Compound  Symmetry  Theory  Mean atoms-in-molecules (AIM) basin volume for N [Å^3]  Mean atoms-in-molecules (AIM) basin volume for H [Å^3]  Mean atoms-in-molecules (AIM) basin volume for Mn [Å^3]  Mean atoms-in-molecules (AIM) basin volume for C [Å^3]  Mean atoms-in-molecules (AIM) basin volume for O [Å^3]
C10H12MnN2O6  C2/c  r2SCAN+rVV10  12.7  5.2  9.9  6.7  15.3